Calculated properties

Formula, Case, Theory, Remark, Result
methyl-functionalized amorphous SiO2 (model of SiOCH) with 2.8 Si-CH3/nm² and 1.4 OH/nm², "reaction C5H9O2* + H2 → tBuCOOH + H* at a full inhibitor layer of pivalic acid (bound by tBuCOOH + OH* → C5H9O2* + H2O; 0.7 per nm²), 1.45 nm² cell", rev-vdW-DF2//r2SCAN+rVV10, r2SCAN+rVV10 missed its lab check on layers' densities and losses; one patch of a glass that a learned potential made; the slab may have a lower form, reaction barrier from the adsorbed state 1.72 eV; E_TS − E(separated reactants) 1.61 eV; reaction energy from the separated reactants to the adsorbed products 0.74 eV; reaction energy between isolated reactants and isolated products 1.07 eV; desorption energy E_des of the gas-phase product 0.33 eV
chlorine-covered silicon (001) 2×1 surface, "reaction SiH4(g) + Cl* → H* + SiH3Cl(g) (exchange with a surface group; the two bonds swap partners) at a surface Si atom, 2.36 nm² cell", RPBE//r2SCAN+rVV10, not checked against measurements, energy barrier measured from the adsorbed state 2.05 eV; saddle-point energy relative to the separated reactants 2.13 eV; reverse barrier height with respect to the products in their adsorbed state 1.29 eV